First-principles data

Within rev-vdW-DF2//r2SCAN+rVV10, the reaction SnCl3* + F* + HCl(g) → SnCl4* + HF(g) at a top Sn atom (originally bonded to 5 O and 1 F) on fluorinated (110) surface of rutile SnO₂ bearing 9.3 F atoms per nm² (1.29 nm² surface cell) (remark: not checked against measurements; a state may be metastable; sensitive to the slab's thickness; the last uptake includes an O atom's return to its site) is found to have a reaction energy of the ligand's uptake of 0.53 eV.
The reaction Al(acac)2* + F* + Sn(acac)2(g) → Al(acac)3* + SnF(acac)(g) at a top Al atom (originally bonded to 5 F) on α-AlF3(01-12) at its fivefold site (1.92 nm² cell) was studied in rev-vdW-DF2//r2SCAN+rVV10 (remark: not checked against measurements; a state may be metastable), where its reaction energy of the ligand's uptake equals 1.09 eV.
The reaction Al(OCH3)* + F* + Si(CH3)3(OCH3)(g) → Al(OCH3)2* + SiF(CH3)3(g) at a top Al atom (originally bonded to 3 F and 3 O) on fluorinated α-Al₂O₃(0001) with 10.2×10¹⁴ F/cm² (restructured surface, 1.37 nm² supercell) was studied in RPBE//r2SCAN+rVV10 (remark: not checked against measurements; the starting site has a lower form; the surface has many rebuilt forms, and lower ones may exist), where its reaction energy of the ligand's uptake equals -0.44 eV.
The reaction Hf* + F* + SiH4(g) → HfH* + SiH3F(g) at a top Hf atom (originally bonded to already come out onto the surface, 6.3 Å from its site, and has 6 F) on fluorinated monoclinic HfO2(-111), with 18.3 F per nm² (in a rebuilt form of the surface, 1.31 nm² cell) was studied in rev-vdW-DF2//r2SCAN+rVV10 (remark: not checked against measurements; the surface has many rebuilt forms, and lower ones may exist; the surface is metastable, as it has a lower form), where its reaction energy of the ligand's uptake equals 1.23 eV.
The reaction HfH2* + F* + H2(g) → HfH3* + HF(g) at a top Hf atom (originally bonded to 6 F) on amorphous HfF4 (1.39 nm² cell) was studied in r2SCAN+rVV10 (remark: not checked against measurements; includes a rearrangement of the surface; one site of one small amorphous model), where its reaction energy of the ligand's uptake equals 2.08 eV.
Within r2SCAN+rVV10, the reaction Mg* + Cl* + HBr(g) → MgBr* + HCl(g) at a top Mg atom (originally bonded to 5 Cl) on MgCl₂(101̄4) (1.56 nm² surface cell) (remark: not checked against measurements) is found to have a reaction energy of the ligand's uptake of -0.02 eV.
The reaction Zr(OCH3)3* + F* + Si(CH3)3(OCH3)(g) → Zr(OCH3)4* + SiF(CH3)3(g) at a top Zr atom (originally bonded to 6 F) on β-ZrF₄(100) slab (1.54 nm² surface cell) was studied in r2SCAN+rVV10 (remark: not checked against measurements; a state may be metastable), where its reaction energy of the ligand's uptake equals -0.01 eV.
Within HSE06-D3(BJ)//r2SCAN+rVV10, the reaction Zr* + PMe3(g) → Zr(PMe3)* at a top Zr atom (originally bonded to 6 F) on β-ZrF₄(1̄11) slab (1.80 nm² surface cell) (remark: not checked against measurements; a state may be metastable) is found to have a reaction energy of the ligand's uptake of -1.26 eV.
Within r2SCAN+rVV10, the reaction Ga(OCH3)2* + F* + CH3OH(g) → Ga(OCH3)3* + HF(g) at a top Ga atom (originally bonded to 3 F and 2 O) on fluorinated β-Ga₂O₃(010), θ(F) = 11.6 nm⁻² (1.37 nm² surface cell) (remark: not checked against measurements; a state may be metastable; the surface is metastable, as it has a lower form) is found to have a reaction energy of the ligand's uptake of 0.12 eV.
Within HSE06-D3(BJ)//r2SCAN+rVV10, the reaction Hf(HCOO)3* + F* + HCOOH(g) → Hf(HCOO)4* + HF(g) at a top Hf atom (originally bonded to already come out onto the surface, 6.3 Å from its site, and has 6 F) on surface-fluorinated monoclinic HfO₂(1̄11) (F coverage: 18.3 atoms/nm²) (restructured surface, 1.31 nm² supercell) (remark: not checked against measurements; the surface has many rebuilt forms, and lower ones may exist; the surface is metastable, as it has a lower form) is found to have a reaction energy of the ligand's uptake of -0.32 eV.